## BaMgSi in P4/nmm, no. 129, (001) surface
RPBE results
RPBE adsorption energy of H: 0.36 eV
RPBE adsorption energy of O: -0.72 eV
DFT-RPBE ΔΔE_ads(H − O): 1.09 eV

## NiPt2 in P-3m1, no. 164, (0001) surface, slab: large
RPBE results
RPBE adsorption energy of H: -0.01 eV
RPBE adsorption energy of S: -0.54 eV
DFT-RPBE ΔΔE_ads(H − S): 0.53 eV

## MgPt2Zn in I4/mmm, no. 139, (112) surface
RPBE results
RPBE adsorption energy of H: -0.44 eV
E_ads of OH (RPBE): -0.15 eV
difference in adsorption energy (H minus OH) calculated with the RPBE functional: -0.28 eV

## Mg5Pt6Pb in P4/nmm, no. 129, (001) surface
RPBE results
RPBE adsorption energy of H: 0.07 eV